DFT results

Calculations on Cs5TlF6 [C2/m] with DFT-r2SCAN yield an electron effective mass for density of states calculations of 3.5 m0, a N_C (300 K) of 1.6e+20 cm^-3, an energy distance from the lowest conduction band to the next of 0.18 eV, a m_h of 8.8 m0, a density of states effective mass of holes of 13 m0 and a valence-band effective DOS at 300 K of 1.2e+21 cm^-3. Calculations on Hg3SiS2F6 [P-3m1] with r2SCAN+rVV10 yield a mean Bader basin volume V_Bader of Hg of 24.9 Å^3, a mean Bader basin volume V_Bader of Si of 2.3 Å^3, a mean Bader basin volume V_Bader of S of 23.0 Å^3 and a mean Bader basin volume V_Bader of F of 13.4 Å^3. With DFT-r2SCAN, we obtain for tetragonal Pt₁₂RuNi₃ [P4/mmm, #123] a density of states at the Fermi level with spin-orbit coupling of 1.25 per eV per atom and an atomisation energy per atom including spin-orbit effects of 5.14 eV/atom. With r2SCAN+U, we obtain for monoclinic Np(SeO₃)₂ (neptunium(IV) selenite) [P2₁/c, #14] a closest Se–O contact distance of 1.68 Å and a closest Np–O contact distance of 2.24 Å. Calculations on hexagonal In₃Rh₂La₃Ge [P-62m, #189] with DFT-r2SCAN yield an absolute value of eQV_zz/h at the germanium nucleus of 18.2 MHz and a highest-frequency Ge NQR line of 3.03 MHz. With DFT-r2SCAN, we obtain for CaLa2MgCo [P4/mmm] an optical reflectivity R at 450 nm of 52 %, an optical reflectivity R at 550 nm of 51 %, an optical reflectivity R at 633 nm of 56 % and an optical reflectivity R at 650 nm of 58 %. With r2SCAN+rVV10, we obtain for Rb3Sc3USe8 [R-3m] a valence-band effective DOS at 300 K of 2.6e+19 cm^-3, a spacing between the uppermost valence band and the next one of like spin of 0.40 eV and an energy spacing ΔE between the α- and β-spin valence-band tops of 1.05 eV. With r2SCAN+rVV10, we obtain for orthorhombic Np₂Rb₃S₇ [Cmmm, #65] a density of states at the Fermi level with spin-orbit coupling of 0.22 per eV per atom.